Q: What does rev-vdW-DF2 give for ZrPt2S6 (C2/m)?
A: The E_f is -0.8 eV/atom.

Task: estimate the DFT (LDA) result for MgZnSe2 (P-6m2, no. 187).
Answer: GH 18.70 GPa, modulus of elasticity (Hill average) 51.05 GPa, elastic stiffness c11 89.28 GPa, elastic stiffness c12 70.50 GPa, elastic stiffness c13 37.49 GPa and elastic stiffness c33 100.2 GPa

Q: What does r2SCAN+D3(BJ) give for TiRuSi (Pnma, no. 62) (-1% uniaxial strain parallel to [010]) (remark: doubtful: the average over energy may be far from the value at the Fermi level itself, and can even change the other way)?
A: The density of states within about 0.4 eV of the Fermi energy is 0.458 states/eV per atom.

Task: estimate the PET-MAD-S 1.6 (machine-learned potential) result for Na2ZnSiS4 (Pc, no. 7).
Answer: GH 12.57 GPa, modulus of elasticity (Hill average) 33.15 GPa, VRH Poisson's ratio 0.318, polycrystalline longitudinal elastic wave velocity vl 4.347 km/s, transverse acoustic velocity vT in polycrystalline form 2.245 km/s and θD from the mean sound velocity 266.0 K

Task: estimate the DFT-r2SCAN result for TiVN2 (R-3m, no. 166) (-0.75% (0001) biaxial strain).
Answer: density of states within about 0.2 eV of the Fermi energy 0.569 states/eV per atom, strain energy Es 2.030 meV/atom and ⟨σ∥⟩ (tension positive) -4.336 GPa

Task: estimate the PBEsol+D3(BJ) result for arsenic(V) oxide (P63/mmc, no. 194).
Answer: calculated E_gap 1.7 eV

Task: estimate the TPSS result for Mg3TeSe2 (Immm, no. 71).
Answer: strong optical absorption onset E_onset at 10 μm⁻¹ 3.281 eV, reflectance R at λ = 589 nm 25.01 %, index of refraction at 589 nm 3.001, optical constant k at λ = 589 nm 0.015, index of refraction at 193 nm 2.181 and optical constant k at λ = 193 nm 2.552

Task: estimate the DFT (LDA) result for Cs2NaAlI6 (P-3m1, no. 164).
Answer: calculated direct gap Eg,dir 1.756 eV